First-principles data

crystal & system & theory & shortest bond from adsorbate B to surface Rh [Å] & shortest bond from adsorbate H to surface Rh [Å] & longest B-H bond length within the adsorbate [Å] \\
\hline
BH$_{3}$ on Rh(111) with 2.5 Me-amd nm⁻² preadsorbed & 1.57 nm² cell, Me-amd: N,N'-dimethylacetamidinate & rev-vdW-DF2 & 2.13 & 1.82 & 1.31 \\